{"compound": "solid Zr(C13H14)Br2 (C13H14 has SMILES CC(C)(c1ccc[cH-]1)c1ccc[cH-]1)", "system": "crystal of discrete molecules packed in P21/m, 2 f.u. in the primitive cell", "method": "rev-vdW-DF2", "remark": "this method missed its lab check on differences between like compounds; melting and decomposition are ignored; this method overstates metal-organics' vapor pressures, on average over tenfold; this functional's sublimation energies depend on the pseudopotentials", "log₁₀(P_sat/Pa) at 25 °C": -6.0, "log₁₀(P_sat/Pa) at 150 °C": 0.3, "log₁₀(P_sat/Pa) at 200 °C": 1.8, "log₁₀(P_sat/Pa) at 250 °C": 3.1, "sublimation temperature at 1 Torr vapor pressure [K]": 484}
{"compound": "solid Ni(C12H28NP2Se)2 (C12H28NP2Se has SMILES CC(C)P(N=P([Se-])(C(C)C)C(C)C)C(C)C)", "system": "crystal of discrete molecules packed in P21/c, 2 f.u. in the primitive cell", "method": "r2SCAN-D4//rev-vdW-DF2", "remark": "the same calculation in rev-vdW-DF2 missed its lab check on differences between like compounds; melting and decomposition are ignored; this method overstates metal-organics' vapor pressures, on average over tenfold", "log₁₀(P_sat/Pa) at 25 °C": -10.2, "log₁₀(P_sat/Pa) at 275 °C": 3.4, "log₁₀(P_sat/Pa) at 325 °C": 4.7, "log₁₀(P_sat/Pa) at 375 °C": 5.8, "sublimation temperature at 1 Torr vapor pressure [K]": 508}
{"compound": "solid Hf(C5H5)2(CH3Se)2 (CH3Se has SMILES C[Se-])", "system": "molecular P41212 phase with a 4-formula-unit primitive cell", "method": "PBE0-D4//rev-vdW-DF2", "remark": "the same calculation in rev-vdW-DF2 missed its lab check on differences between like compounds; melting and decomposition are ignored; this method overstates metal-organics' vapor pressures, on average over tenfold", "log₁₀(P_sat/Pa) at 25 °C": -3.6, "log₁₀(P_sat/Pa) at 150 °C": 2.1, "log₁₀(P_sat/Pa) at 200 °C": 3.5, "log₁₀(P_sat/Pa) at 250 °C": 4.7, "sublimation temperature at 1 Torr vapor pressure [K]": 424}
{"compound": "solid Hf(C7H7)(C5H5) (C7H7 has SMILES C1=CC=C[CH-]C=C1)", "system": "molecular crystal, space group Pnma, 4 formula units per primitive cell, hypothetical packing copied from the Zr analogue", "method": "PBE0-D4//rev-vdW-DF2", "remark": "the same calculation in rev-vdW-DF2 missed its lab check on differences between like compounds; melting and decomposition are ignored; this method overstates metal-organics' vapor pressures, on average over tenfold; a very soft mode may overstate the entropy and pressure", "log₁₀(P_sat/Pa) at 25 °C": -0.2, "log₁₀(P_sat/Pa) at 100 °C": 2.8, "log₁₀(P_sat/Pa) at 150 °C": 4.2, "log₁₀(P_sat/Pa) at 200 °C": 5.3, "sublimation temperature at 1 Torr vapor pressure [K]": 352}